1. CuGe (space group P2₁3): r2SCAN meta-GGA formation energy 0.30 eV per atom
2. UPdAs2 (space group P4/nmm): mBEEF (remark: doubtful: it includes the strain energy of another functional's geometry) formation energy -0.58 eV per atom
3. Hf₃Co (space group Cmcm): HSE06 hybrid DFT (remark: doubtful: it includes the strain energy of another functional's geometry) formation energy -0.03 eV per atom
4. Ti₂MnIr₂PdAl₂ (space group P4̄m2): mBEEF (remark: doubtful: it includes the strain energy of another functional's geometry) formation energy -0.94 eV per atom
5. Ba₂CoOsO₆ (space group Fm3̄m): r2SCAN meta-GGA (remark: not the ground state) formation energy -2.07 eV per atom
6. InGa₃Sb₂As₂ (space group P3m1): SG4 formation energy -0.08 eV per atom
7. Co₃Au₃Sn₂ (space group Pm): BEEF-vdW (remark: doubtful: it includes the strain energy of another functional's geometry) formation energy 0.21 eV per atom
8. AlBN₂ (space group Pmma): DFT-LDA (remark: doubtful: it includes the strain energy of another functional's geometry) formation energy -1.25 eV per atom
9. BaPb₄Se₅ (space group Immm): PET-MAD-S 1.6 (machine-learned potential) formation energy -1.02 eV per atom
10. Mn₂SiSe₄ (space group I4̄2m): DFT-LDA formation energy -0.34 eV per atom
11. HfSn₄S₈Se₂ (space group C2/m): PET-OMat-S+D3(BJ) (machine-learned potential) formation energy -0.70 eV per atom
12. Cd₆SSe₂Te₃ (space group Pm): DFT-LDA (remark: doubtful: it includes the strain energy of another functional's geometry) formation energy -0.45 eV per atom
13. Sc₅Co₄Ge (space group P4/mmm): HSE06 hybrid DFT formation energy -0.57 eV per atom
14. Ca3SnGe5P6 (space group Cm): r2SCAN meta-GGA formation energy -0.49 eV per atom
15. Sc₂HfZr₃Al₆ (space group C2): PET-MAD-S 1.6 (machine-learned potential) formation energy -0.47 eV per atom
16. Mg4RuCu3 (space group P4/mmm): r2SCAN-L formation energy -0.06 eV per atom
17. LaAu4Pb3 (space group P4/mmm): DFT-LDA (remark: doubtful: it includes the strain energy of another functional's geometry) formation energy -0.21 eV per atom
18. Pb5C2Ge3 (space group R3m): PET-OMAD-S (machine-learned potential) formation energy 0.90 eV per atom
19. MnPb₄ (space group Fmmm): r2SCAN meta-GGA (remark: not the ground state) formation energy 0.12 eV per atom
20. HfTa₂Si₂C₅ (space group R3m): PET-OMAD-S (machine-learned potential) formation energy 0.02 eV per atom
21. Zr₂Ti₃Ge₄ (space group P2₁/c): DFT (PBEsol) formation energy -0.92 eV per atom
22. LaPd₅ (space group F4̄3m): r2SCAN+SOC formation energy -0.53 eV per atom
23. Au3B2 (space group Imma): PET-OMat-S (machine-learned potential) formation energy 0.63 eV per atom
24. Ca₂LaAg₂Ga₇ (space group R3̄m): r2SCAN meta-GGA formation energy -0.45 eV per atom
25. VMoB (space group Cmcm): BEEF-vdW (remark: doubtful: it includes the strain energy of another functional's geometry) formation energy -0.51 eV per atom
26. Ge2TiTe4 (space group C2/m): DFT-LDA formation energy -0.28 eV per atom
27. Cd3Zn2Te5 (space group Cm): r2SCAN meta-GGA (remark: doubtful: it includes the strain energy of another functional's geometry) formation energy -0.55 eV per atom
28. ZrMoSe₄ (space group P2/m): optPBE-vdW (remark: doubtful: it includes the strain energy of another functional's geometry) formation energy -0.83 eV per atom
29. C₂BiO₃ (space group C2/m): rev-vdW-DF2 formation energy -0.94 eV per atom
30. CuSnS₃ (space group P2₁/m): vdW-DF-C09 (remark: doubtful: it includes the strain energy of another functional's geometry) formation energy -0.30 eV per atom
31. Pb₂HgSnSe₂S₂ (space group Pm): MS-B86bl (remark: doubtful: it includes the strain energy of another functional's geometry) formation energy -0.27 eV per atom
32. Ba₂LuRuO₆ (space group P4/mmm): DFT (PBEsol) formation energy -2.44 eV per atom